First-principles data

an extra H atom in amorphous Ti42Si8N50, in one cell, at the most stable site, with nearby atoms Ti 2.06, Ti 2.08, Ti 2.16, Ti 2.27 Å away, without zero-point energy
functional: DFT-r2SCAN
remark: not checked against measurements; a learned potential made the glass
ΔE_sol per atom from H2(g) at the lowest-energy site: -0.35 eV